Compound & Symmetry & Functional & Ionisation energy of a free-standing layer [eV] & Vacuum level difference across the freestanding monolayer [eV] & Calculated bandgap difference ΔEg (isolated layer minus bulk crystal) [eV] & Isolated-layer net areal moment density m/A [μB per nm²] & Exfoliation energy (E_exf) [meV/Å²] \\
\hline
ZnIn2S4 & P3m1 & r2SCAN+rVV10 & 5.35 & 2.67 & -0.70 & 0 & 35.4 \\